First-principles data

crystal & functional & remark & ΔE of reaction with adsorbates at infinite separation [eV] \\
\hline
C2H2* dissociation to 2 CH* on Ru(10-11) & r2SCAN+rVV10//rev-vdW-DF2 & not checked against measurements & -1.32 \\